* CsFr2H3 (space group I4/mmm, No. 139): LDA+SOC ΘD (elastic) 129.8 K
* In4BAs4Sb (space group R3m, No. 160): GGA-PBEsol ΘD (elastic) 221.2 K
* B5N3P2 (space group Imm2, No. 44): PET-OMAD-S (machine-learned potential) ΘD (elastic) 1313 K
* InB3As2Sb2 (space group P-4m2, No. 115): HSE06 ΘD (elastic) 424.5 K